* SrAuAl3 (I4mm): DFT-r2SCAN Bader volume averaged over Sr sites 18.8 Å^3, Bader volume averaged over Au sites 36.7 Å^3, Bader volume averaged over Al sites 17.2 Å^3
* Er2RhSi3 (P63/mmc): DFT-r2SCAN distance between nearest silicon atoms 2.34 Å, closest Rh–Si contact distance 2.35 Å, closest Er–Rh contact distance 2.98 Å, closest Er–Si contact distance 3.00 Å
* Zr2Ir2In (P4/mbm): DFT-r2SCAN average Bader charge of Zr 1.71 e, average Bader charge of Ir -1.71 e, average Bader charge of In 0.01 e
* SrAu4Cd2 (I4/mmm): DFT-r2SCAN optical reflectivity R at 450 nm 64 %, optical reflectivity R at 550 nm 74 %, optical reflectivity R at 633 nm 68 %, optical reflectivity R at 650 nm 67 %
* LaMnN2 (Pmmn): DFT-r2SCAN elastic stiffness constant C11 227 GPa, elastic stiffness constant C12 111 GPa, elastic stiffness constant C13 100 GPa, elastic stiffness constant C22 402 GPa, elastic stiffness constant C23 89.1 GPa, elastic stiffness constant C33 276 GPa
* Ag2InAl (Pmm2): DFT-r2SCAN elastic stiffness constant C44 43.7 GPa, elastic stiffness constant C55 33.0 GPa, elastic stiffness constant C66 31.0 GPa
* Eu(SH)I (P63mc): r²SCAN+rVV10 magnetisation μ_0M 0.73 T
* CsMo(SO4)2 (P-3): r²SCAN+U average Bader charge of Cs 0.93 e, average Bader charge of Mo 2.15 e, average Bader charge of S 4.10 e, average Bader charge of O -1.41 e